DFT results

## IrTaO5 (space group P-1)
r2SCAN+rVV10 results
density: 9.63 g cm⁻³
energy relative to competing phases: 75 meV atom⁻¹
cohesive energy per atom: 6.23 eV atom⁻¹

## Zn2Al5P9 (space group I-4m2)
r2SCAN results
density: 2.83 g cm⁻³
energy relative to competing phases: 99 meV atom⁻¹
cohesive energy per atom: 3.71 eV atom⁻¹
total density of states (TDOS) at EF: 0.02 per eV per atom